DFT results

Formula & Case & Method & Remark & Result \\
\hline
F⁻-induced Al–N bond scission in the AlN model cluster Al(NH$_{2}$)$_{2}$(NH$_{3}$)-NHAl(NH$_{2}$)$_{2}$(NH$_{3}$) in water & 3 further explicit waters, etchant at 1 mol/L, an alternative to the lowest path found, a path on which the metal first binds the new group & r2SCAN-D4/SMD//B3LYP-D4 & this method missed its lab check; the metal has fewer neighbors than in many solids, so may react far more easily than its film; the metal may hold too few waters; ωB97M-V's barriers on metals are below measured ones; forms with a further bridge, which can be much lower, were left out & Gibbs energy barrier at 25 °C (largest rise from the reactants or any minimum reached first) 64.8 kJ/mol \\
reaction of the NH$_{2}$O⁻ anion with SiH(GeH$_{3}$)$_{2}$–GeH$_{3}$ (model compound for SiGe) that cleaves the Si–Ge linkage in water & 3 further explicit waters, etchant at 1 mol/L, associative path & ωB97M-V/C-PCM//B3LYP-D4 & this method missed its lab check; ωB97M-V's barriers for Ge and SiGe are far above those from measured etch rates & Gibbs energy barrier at 25 °C (largest rise from the reactants or any minimum reached first) 56.4 kJ/mol; log10 of the Eyring rate per bond in s⁻¹ (25 °C, 1 mol/L of etchant) 2.9 \\
the aqueous cleavage of the Si-O bond of SiF3-OHf(OH)3 (a cluster model of a silicate of Hf) by F⁻ & 3 further explicit waters, etchant at 1 mol/L, associative path & r2SCAN-D4/SMD//B3LYP-D4 & this method missed its lab check; the metal has fewer neighbors than in many solids, so may react far more easily than its film; the metal may hold too few waters; forms with a further bridge, which can be much lower, were left out & Gibbs energy barrier at 25 °C (largest rise from the reactants or any minimum reached first) 38.3 kJ/mol; log10 of the Eyring rate per bond in s⁻¹ (25 °C, 1 mol/L of etchant) 6.1 \\
hydrolytic cleavage of the aluminum–oxygen bond of the Al$_{2}$O$_{3}$ model compound Al(OH)F(H$_{2}$O)-OAl(OH)$_{2}$(H$_{2}$O) by H2O in an aqueous medium & 3 further explicit waters, in pure water, hydrolysis & LC-ωPBE-D3(BJ)/SMD//B3LYP-D4 & this method missed its lab check; the metal has fewer neighbors than in many solids, so may react far more easily than its film; the metal may hold too few waters; ωB97M-V's barriers on metals are below measured ones; forms with a further bridge, which can be much lower, were left out & Gibbs energy barrier at 25 °C (largest rise from the reactants or any minimum reached first) 43.4 kJ/mol; log10 of the Eyring rate per bond in s⁻¹ (25 °C, in pure water) 5.2 \\
H$_{3}$PO$_{4}$-induced splitting of Si(OH)$_{3}$-OSiH$_{3}$ (SiO$_{2}$ model cluster) at its Si–O bond under aqueous conditions & no further explicit waters, etchant at 1 mol/L, associative path & PBE0-D3(BJ)/SMD//B3LYP-D4 & this method missed its lab check & Gibbs energy barrier at 25 °C (largest rise from the reactants or any minimum reached first) 74.7 kJ/mol; log10 of the Eyring rate per bond in s⁻¹ (25 °C, 1 mol/L of etchant) -0.3 \\
the aqueous cleavage of the Si-H bond of Si-H on the dimer of a nine-atom cage cut from Si(100) and capped with H (a cluster model of silicon) by F⁻ with NH4⁺ & 3 further explicit waters, etchant at 1 mol/L, its parts already together, associative path & r2SCAN-D4/SMD//B3LYP-D4 & this method missed its lab check & Gibbs energy barrier at 25 °C (largest rise from the reactants or any minimum reached first) 111.5 kJ/mol; log10 of the Eyring rate per bond in s⁻¹ (25 °C, 1 mol/L of preassociated etchant) -6.7 \\
aqueous cleavage of the Si-C bond of Si(OH)F2-CH2SiH3 (a cluster model of SiC or SiCO) by HF with H3O⁺ & 3 further explicit waters, etchant at 1 mol/L, its parts already together, an alternative to the lowest path found, associative path & ωB97M-V/SMD//B3LYP-D4 & this method missed its lab check & Gibbs energy barrier at 25 °C (largest rise from the reactants or any minimum reached first) 154.2 kJ/mol \\
the aqueous cleavage of the Y-O bond of Y(OH)F(H2O)-OY(OH)2(H2O) (a cluster model of Y2O3) by H3PO4 & 3 further explicit waters, etchant at 1 mol/L, a path on which the metal first binds the new group & ωB97M-V/C-PCM//B3LYP-D4 & this method missed its lab check; the vibrations don't confirm a saddle; the metal has fewer neighbors than in many solids, so may react far more easily than its film; the metal may hold too few waters; ωB97M-V's barriers on metals are below measured ones; forms with a further bridge, which can be much lower, were left out & Gibbs energy barrier at 25 °C (largest rise from the reactants or any minimum reached first) 69.3 kJ/mol; log10 of the Eyring rate per bond in s⁻¹ (25 °C, 1 mol/L of etchant) 0.6 \\
H$_{3}$PO$_{4}$-mediated Si–N bond breaking with H$_{3}$O⁺ participation in the Si(NH$_{2}$)F$_{2}$-NHSiH$_{3}$ cluster model of SiN_x in aqueous media & 3 further explicit waters, etchant at 1 mol/L, its parts already together, an alternative to the lowest path found, associative path & LC-ωPBE-D3(BJ)/SMD//B3LYP-D4 & this method missed its lab check; ωB97M-V's Si-N barriers are far below those from measured etch rates & Gibbs energy barrier at 25 °C (largest rise from the reactants or any minimum reached first) 58.6 kJ/mol \\
cleavage of the Ge-H bond of Ge(SiH$_{3}$)$_{3}$-H (a cluster model of SiGe) by F⁻ with NH$_{4}$⁺ in aqueous solution & 3 further explicit waters, etchant at 1 mol/L, its parts already together, direct path with no adduct & LC-ωPBE-D3(BJ)/SMD//B3LYP-D4 & this method missed its lab check; ωB97M-V's barriers for Ge and SiGe are far above those from measured etch rates & Gibbs energy barrier at 25 °C (largest rise from the reactants or any minimum reached first) 160.1 kJ/mol; log10 of the Eyring rate per bond in s⁻¹ (25 °C, 1 mol/L of preassociated etchant) -15.3 \\
H$_{3}$PO$_{4}$-induced splitting of Si(OH)$_{2}$F-OSi(OH)$_{3}$ (SiO$_{2}$ model cluster) at its Si–O bond under aqueous conditions & 6 further explicit waters, etchant at 1 mol/L, associative path & PBE0-D3(BJ)/SMD//B3LYP-D4 & this method missed its lab check & Gibbs energy barrier at 25 °C (largest rise from the reactants or any minimum reached first) 59.6 kJ/mol; log10 of the Eyring rate per bond in s⁻¹ (25 °C, 1 mol/L of etchant) 2.4 \\
B–O bond cleavage in B(OH)$_{2}$-OSi(OH)$_{3}$ (a borosilicate glass cluster model) by H$_{3}$PO$_{4}$ in aqueous solution & 4 further explicit waters, etchant at 1 mol/L, an alternative to the lowest path found, associative path & PBE0-D3(BJ)/SMD//B3LYP-D4 & this method missed its lab check & Gibbs energy barrier at 25 °C (largest rise from the reactants or any minimum reached first) 57.2 kJ/mol \\
F⁻-induced Si–Si bond scission in the silicon model cluster SiF$_{3}$–SiH(SiH$_{3}$)$_{2}$ in water & 3 further explicit waters, etchant at 1 mol/L, associative path & PBE0-D3(BJ)/SMD//B3LYP-D4 & this method missed its lab check & Gibbs energy barrier at 25 °C (largest rise from the reactants or any minimum reached first) 58.1 kJ/mol; log10 of the Eyring rate per bond in s⁻¹ (25 °C, 1 mol/L of etchant) 2.6 \\
aqueous Ge–Si oxidation reaction between H$_{2}$O$_{2}$ and the Ge(SiH$_{3}$)$_{2}$(OH)–SiH$_{3}$ molecular cluster model of SiGe & 3 further explicit waters, etchant at 1 mol/L, multistep oxidation & PBE0-D3(BJ)/SMD//B3LYP-D4 & this method missed its lab check; ωB97M-V's barriers for Ge and SiGe are far above those from measured etch rates & Gibbs energy barrier at 25 °C (largest rise from the reactants or any minimum reached first) 81.5 kJ/mol; log10 of the Eyring rate per bond in s⁻¹ (25 °C, 1 mol/L of etchant) -1.5 \\
the aqueous cleavage of the Ge-O bond of Ge(SiH3)3-OH (a cluster model of SiGe) by water & 3 further explicit waters, in pure water, an alternative to the lowest path found, associative path & ωB97M-V/SMD//B3LYP-D4 & this method missed its lab check & Gibbs energy barrier at 25 °C (largest rise from the reactants or any minimum reached first) 109.6 kJ/mol \\
F⁻-induced Al–O bond scission in the Al$_{2}$O$_{3}$ model cluster AlF$_{2}$(H$_{2}$O)-OAl(OH)$_{2}$(H$_{2}$O) in water & 3 further explicit waters, etchant at 1 mol/L, a path on which the metal first binds the new group & r2SCAN-D4/SMD//B3LYP-D4 & this method missed its lab check; the metal has fewer neighbors than in many solids, so may react far more easily than its film; the metal may hold too few waters; ωB97M-V's barriers on metals are below measured ones; forms with a further bridge, which can be much lower, were left out & Gibbs energy barrier at 25 °C (largest rise from the reactants or any minimum reached first) 37.6 kJ/mol; log10 of the Eyring rate per bond in s⁻¹ (25 °C, 1 mol/L of etchant) 6.2 \\